Computed values

Mg3CuIn (C2/m, no. 12) was studied in r²SCAN, where its absorption of a small sphere in water (400 to 700 nm) equals 8.4 μm²/μm³ and its absorption of a small sphere in water (700 to 1350 nm) equals 4.3 μm²/μm³.
Within r²SCAN, PtGeSi (P21/c) is found to have an absorption of a small sphere in water (400 to 700 nm) of 16 μm²/μm³ and an absorption of a small sphere in water (700 to 1350 nm) of 6.0 μm²/μm³.
Pd2Pt4Bi (C2/m, no. 12) was studied in r²SCAN, where its absorption of a small sphere in water (400 to 700 nm) equals 15 μm²/μm³ and its absorption of a small sphere in water (700 to 1350 nm) equals 3.3 μm²/μm³.
Within r²SCAN, MgCu2Zn9 (P6/mmm, no. 191) is found to have an absorption of a small sphere in water (400 to 700 nm) of 8.6 μm²/μm³ and an absorption of a small sphere in water (700 to 1350 nm) of 2.7 μm²/μm³.
Within r²SCAN, ScMgAl4 (F-43m, no. 216) is found to have an absorption of a small sphere in water (400 to 700 nm) of 11 μm²/μm³ and an absorption of a small sphere in water (700 to 1350 nm) of 4.1 μm²/μm³.
Mg8InBi6 (R-3, no. 148) was studied in r²SCAN+rVV10, where its absorption of a small sphere in water (400 to 700 nm) equals 7.5 μm²/μm³ and its absorption of a small sphere in water (700 to 1350 nm) equals 2.5 μm²/μm³.
ScCuSi (P-62m, no. 189) was studied in r²SCAN, where its absorption of a small sphere in water (400 to 700 nm) equals 13 μm²/μm³ and its absorption of a small sphere in water (700 to 1350 nm) equals 4.4 μm²/μm³.
YNi2Ga5 (Immm, no. 71) was studied in r²SCAN, where its absorption of a small sphere in water (400 to 700 nm) equals 13 μm²/μm³ and its absorption of a small sphere in water (700 to 1350 nm) equals 5.4 μm²/μm³.